Within r2SCAN meta-GGA, Hf0.75Zr0.25O2 with the monoclinic P21/c structure and 6.25% cationic substitution by Ti (stress-free, one quasi-random Hf23Zr7Ti2O64 cell) (remark: not checked against measurements) is found to have an average high-frequency dielectric constant ε_∞ of 4.74. Zn/W co-substituted Pca2₁ Hf0.5Zr0.5O2 (Zn on 3.12% of cation sites, W on 3.12% of cation sites) (stress-free, one quasi-random Hf15Zr15ZnWO64 cell) was studied in DFT (PBEsol) (remark: not checked against measurements), where its average high-frequency dielectric constant ε_∞ equals 5.41. Within r²SCAN+rVV10, Sr/Mo co-substituted Pca2₁ HfO2 (Sr on 3.12% of cation sites, Mo on 3.12% of cation sites) (stress-free, one quasi-random Hf30SrMoO64 cell) (remark: not checked against measurements) is found to have an average high-frequency dielectric constant ε_∞ of 4.85. S-for-anion substituted P42/nmc HfO2, 6.25% of the anion sites (stress-free, Hf32O60S4 cell) was studied in HSE06 hybrid DFT (remark: not checked against measurements; the tetragonal cell is distorted, and is tetragonal only on average), where its average high-frequency dielectric constant ε_∞ equals 4.66. Within r2SCAN meta-GGA, the P21/c monoclinic phase of Hf0.5Zr0.5O2 with Al dopants on 12.5% of cation sites and Mo co-dopants on 6.25% (stress-free, one quasi-random Hf13Zr13Al4Mo2O64 cell) (remark: not checked against measurements) is found to have an average high-frequency dielectric constant ε_∞ of 4.73. Within HSE06 hybrid DFT, the P21/c monoclinic phase of ZrO2 with Ca dopants on 3.12% of cation sites and W co-dopants on 3.12% (stress-free, one quasi-random Zr30CaWO64 cell) (remark: not checked against measurements) is found to have an average high-frequency dielectric constant ε_∞ of 4.53. tetragonal (P42/nmc) HfO2 with Sr on 3.12% of the cation sites and W on 3.12% of the cation sites (stress-free, one quasi-random Hf30SrWO64 cell) was studied in r²SCAN+rVV10 (remark: not checked against measurements; the tetragonal cell is distorted, and is tetragonal only on average), where its average high-frequency dielectric constant ε_∞ equals 4.77. Within r2SCAN meta-GGA, Pca2₁ Hf0.5Zr0.5O2 with 3.12% Y on cation sites and 1.56% F on anion sites (stress-free, one quasi-random Zr16Hf15YO63F cell) (remark: not checked against measurements) is found to have an average high-frequency dielectric constant ε_∞ of 4.82. Within DFT-LDA, HfO2 with the monoclinic P21/c structure, Ho acceptors on 12.5% of the cation sublattice, O-site vacancies (3.12%) providing charge compensation (stress-free, one quasi-random Hf28Ho4O62 cell) (remark: not checked against measurements) is found to have an average high-frequency dielectric constant ε_∞ of 4.85. Within DFT-LDA, Ge/Sn co-substituted Pca2₁ ZrO2 (Ge on 3.12% of cation sites, Sn on 3.12% of cation sites) (stress-free, one quasi-random Zr30GeSnO64 cell) (remark: not checked against measurements) is found to have an average high-frequency dielectric constant ε_∞ of 5.46. Within r²SCAN+rVV10, tetragonal (P42/nmc) ZrO2 with Al on 3.12% of the cation sites and Cl on 1.56% of the anion sites (stress-free, one quasi-random Zr31AlO63Cl cell) (remark: not checked against measurements) is found to have an average high-frequency dielectric constant ε_∞ of 5.05. polar orthorhombic (Pca21) ZrO2 with Na on 6.25% of the cation sites and compensating vacancies on 4.69% of the O sites (stress-free, one quasi-random Zr30Na2O61 cell) was studied in r2SCAN meta-GGA (remark: not checked against measurements), where its average high-frequency dielectric constant ε_∞ equals 4.82. C-doped tetragonal (P42/nmc) Hf0.5Zr0.5O2 with C on 1.56% of anion sites and charge-compensating O vacancies on 1.56% of O sites (stress-free, one quasi-random Hf16Zr16CO62 cell) was studied in r2SCAN meta-GGA (remark: not checked against measurements; the tetragonal cell is distorted, and is tetragonal only on average; the cell is held, and may deform if free), where its average high-frequency dielectric constant ε_∞ equals 5.02. Within r²SCAN+rVV10, Ge-doped tetragonal Hf0.75Zr0.25O2 (P42/nmc) with 3.12% of the cation sites substituted (stress-free, one quasi-random Hf23Zr8GeO64 cell) (remark: not checked against measurements) is found to have an average high-frequency dielectric constant ε_∞ of 4.83. Within DFT (PBEsol), Pca2₁ Hf0.5Zr0.5O2 with 12.5% Y on cation sites and 6.25% F on anion sites (stress-free, one quasi-random Hf14Zr14Y4O60F4 cell) (remark: not checked against measurements) is found to have an average high-frequency dielectric constant ε_∞ of 5.05. Hf0.5Zr0.5O2:N,F in the polar Pca21 orthorhombic phase, 3.12% N and 3.12% F anion-site substitution (stress-free, one quasi-random Hf16Zr16O60N2F2 cell) was studied in r2SCAN meta-GGA (remark: not checked against measurements), where its average high-frequency dielectric constant ε_∞ equals 4.90.